DFT results

formula  symmetry  functional  result
Sr2AuIn3  Cm  DFT (PBEsol)  bulk modulus B 48 GPa
CaLaAsTe  R3m  r²SCAN+D3(BJ)  hole effective mass (harmonic mean over directions) 0.592 m_e